Simulation summary

formula; symmetry; functional; density of states within about 0.2 eV of the Fermi level [states/eV per atom]; spin polarisation near the Fermi level [%]; largest spin moment on one atom [μB]
Pt5CoSi2Ge; Pm; DFT-PBEsol; 0.532; -32.77; 0.466